{"formula": "Mg3ZnO4", "sg": "P4/mmm", "case": "at 10 GPa", "xc": "GGA-PBEsol", "a-axis lattice constant [Å]": 2.938, "unit-cell edge length c [Å]": 8.299, "theoretical density [g/cm³]": 4.688, "average nearest-neighbor distance [Å]": 2.065, "min. O–1NN distance [Å]": 2.051, "maximum first-shell bond length around oxygen [Å]": 2.099}
{"formula": "CsGaTe₂", "sg": "C2/c", "case": "-3% biaxial strain parallel to (010), zero out-of-plane strain", "xc": "PBE+D3(BJ)", "electron effective mass [mₑ]": 0.34}
{"formula": "tungsten disulphide", "sg": "P6₃/mmc", "case": "(0001) plane strained biaxially by -2%", "xc": "PET-OMat-S+D3(BJ) (machine-learned potential)", "strain energy per atom [meV per atom]": 12.57, "mean biaxial stress (tension positive) [GPa]": -5.938}
{"formula": "Sb₂SSeI₂", "case": "two-dimensional (2D) nanosheet, -1.5% equibiaxial in-plane strain", "xc": "r2SCAN+D3(BJ)", "remark": "doubtful", "directionally averaged hole effective mass (harmonic mean) [mₑ]": 0.926}